Simulation summary

| crystal | space group | system | theory | result |
|---|---|---|---|---|
| SrMg5Al2 | Immm | (121) surface | DFT (r2SCAN) | surface energy σ 0.75 J/m² |
| Ti4N3 | Pm-3m | - | DFT-PBEsol | average linear CTE at 300 K from full quasi-harmonic PBEsol calculations 7.0 ppm/K; proportion of the positive thermal expansion contribution cancelled by negative-Grüneisen phonons at 300 K in PBEsol 0.00 % |